First-principles data

* HfNTi (P4̄2₁m), 2/2 SL: SevenNet-l3i5 (machine-learned potential) volume 14.1 Å^3/atom
* BiSbSe₃, nanosheet, bilayer, parallel stacking, Se over Sb: hybrid DFT (HSE06) (remark: doubtful) electron affinity (EA) 4.83 eV
* HfPdTiZn (P4mm), 1/1 SL: DFT (r2SCAN) electronic density of states near the Fermi level (within about 0.4 eV) 0.860 states/eV per atom
* ordered YTa₀.₅Nb₀.₅O₄ (P4̄m2), 1/1 SL: DFT (PBEsol) orientationally averaged effective hole mass (harmonic average) 2.831 mₑ
* BaNi2P2 (I4/mmm): MACE-MPA-0 (machine-learned potential) formation energy per atom -0.80 eV per atom
* ordered BaZr₀.₅Ti₀.₅O₃ (Pmm2): DFT (r2SCAN) volume 14.0 Å^3/atom
* Fe4Sb2TeSe (P-6m2), 1 + 1 superlattice: DFT (PBEsol) formation energy per atom -0.02 eV per atom
* Pd2SiGe (P21/c), 2 + 2 superlattice: DFT (PBE) formation energy per atom -0.49 eV per atom